First-principles data

DFT-r2SCAN run on ordered CsHg0.5Cd0.5Br3 (Fm-3m) finished: D_calc = 5.08 g/cm3, E_compound − E_competing phases = 29 meV per atom, cohesive energy of the solid = 2.41 eV/atom
DFT-r2SCAN run on bismuth pyrotitanate (Bi2Ti2O7) (I-42d) finished: D_calc = 7.36 g/cm3, E_compound − E_competing phases = 25 meV per atom, cohesive energy of the solid = 5.48 eV/atom
vdW-DF-cx run on Al3Ir2 (I4/mmm) finished: D_calc = 11.08 g/cm3, total DOS at the Fermi energy = 0.559 per eV per atom
DFT-r2SCAN run on RhCo2S4 (Imma) finished: D_calc = 5.16 g/cm3, E_compound − E_competing phases = 7 meV per atom, cohesive energy of the solid = 4.39 eV/atom
DFT-r2SCAN run on dizirconium silicide (Zr2Si) (I4/mcm) finished: D_calc = 6.01 g/cm3, E_compound − E_competing phases = -46 meV per atom, cohesive energy of the solid = 6.17 eV/atom, total DOS at the Fermi energy = 0.44 per eV per atom; vs measured: density 5.99 g/cm³ (tetragonal, theoretical density)
r2SCAN+U run on FeSc(BO3)2 (R-3) finished: D_calc = 3.81 g/cm3, E_compound − E_competing phases = 6 meV per atom
r2SCAN+rVV10 run on PbBa3Te4 (Pmmm) finished: D_calc = 5.72 g/cm3, cohesive energy of the solid = 4.15 eV/atom
DFT-r2SCAN run on lithium metavanadate (LiVO3) (P21/c) finished: D_calc = 2.99 g/cm3, E_compound − E_competing phases = -5 meV per atom, cohesive energy of the solid = 5.48 eV/atom; vs measured: LiVO3 (C2/c): density 3.005 g/cm³ (single crystal, Archimedes)
DFT-r2SCAN run on PbPtTi (F-43m) finished: D_calc = 12.00 g/cm3, cohesive energy of the solid = 5.02 eV/atom
r2SCAN+U+rVV10 run on Cu(BF4)F (P21/c) finished: D_calc = 3.41 g/cm3, E_compound − E_competing phases = 24 meV per atom
DFT-r2SCAN run on NbBO4 (I41/amd) finished: D_calc = 5.23 g/cm3, E_compound − E_competing phases = -53 meV per atom, cohesive energy of the solid = 6.80 eV/atom; vs measured: density 5.27 g/cm³ (zircon type, X-ray density)
DFT-r2SCAN run on Cs5Rb4AuO (Cmcm) finished: D_calc = 2.47 g/cm3, E_compound − E_competing phases = 51 meV per atom, cohesive energy of the solid = 1.50 eV/atom, total DOS at the Fermi energy = 0.60 per eV per atom